1. BaBiSe3 in P-1: BEEF-vdW (remark: doubtful: it includes the strain energy of another functional's geometry) E_form -0.9 eV atom⁻¹
2. SnO2 in P6222: HSE theoretical density 3.667 g/cm3, average distance from each atom to its closest neighbor 1.918 Å, cell parameter a 5.995 Å, unit-cell parameter c 6.578 Å, mean distance d_avg of the 4 nearest atoms from the Sn site 1.918 Å; vs expt.: SnO2 (tetragonal, hexagonal or orthorhombic): density = 6.95 g/cm³
3. D019 Mn3Ge: GGA-PBEsol V/N 12 Å³/atom
4. KTlS in #62: DD-PBE0 calculated band gap 2.2 eV
5. NiCoCaSi2 in #131: MACE-MPA-0 (machine-learned potential) E_form -0.6 eV atom⁻¹
6. HfMo2S8 in P-3m1: rVV10 (remark: without LO-TO splitting) highest Γ-point phonon frequency 513 cm-1
7. B19 PtV: GGA-PBEsol E_form -0.6 eV atom⁻¹
8. ordered Rb0.5Na2.5As in #156: GGA-PBEsol Voigt–Reuss–Hill shear modulus 9.82 GPa, VRH-averaged elastic modulus E 24.63 GPa, elastic modulus C11 41.22 GPa, elastic modulus C12 16.49 GPa, elastic modulus C13 8.93 GPa, elastic modulus C33 17.21 GPa
9. Ga4Ta2Sc in #139: r²SCAN V/N 17 Å³/atom
10. Cu4CoZr in #216: EAM (force field) lowest zone-center optical phonon frequency (negative if imaginary) 61.24 cm-1
11. Y5SiS4 in #87: HSE E_form -2.0 eV atom⁻¹
12. HfCoNiSi3 in R3m, +1% biaxial strain in the (0001) plane: GGA-PBEsol D(E) averaged from about 0.2 eV below to about 0.2 eV above EF 0.365 states/eV per atom, energy relative to the unstrained structure 2.235 meV per atom, half-trace of the in-plane stress tensor (compression negative) 2.596 GPa
13. AlB2-type tungsten diboride: BLYP D(E) averaged from about 0.2 eV below to about 0.2 eV above EF 0.546 states/eV per atom, mean magnitude of the group velocity on the Fermi surface 6.273 10⁵ m/s
14. CoHf4Zr in #123, -1.2% [001] uniaxial strain: GGA-PBEsol V/N 19 Å³/atom
15. Ti3La4O12 in #148, under biaxial strain of -2% in the (11-20) plane: PET-MAD-S 1.6+D3(BJ) (machine-learned potential) energy relative to the unstrained structure 9.076 meV per atom, half-trace of the in-plane stress tensor (compression negative) -6.295 GPa
16. ScBi3Ti2O9 in C2/m: MACE-MPA-0 (machine-learned potential) lowest zone-center optical phonon frequency (negative if imaginary) -157.0 cm-1